monoclinic HfO<sub>2</sub>, complex formed by a niobium substitutional on hafnium and a sulfur substitutional on oxygen (NbHf–SO), charge 0, spin 1/2, on the O site with 3 Hf at a mean 2.08 Å, about C1 symmetry, nucleus: Hf with 7 O at 2.04 to 2.23 Å, 3.49 Å from the atom with the most spin | DD-PBE0 on HSE06 geometries | net spin on the atom (in its Voronoi cell) 0.004 electrons